Cd5STe3Se in Cm by DFT-r2SCAN → formation energy -0.5 eV per atom
triclinic ZrS2I2 in P-1, #2 by r²SCAN+D3(BJ) → formation energy -1.3 eV per atom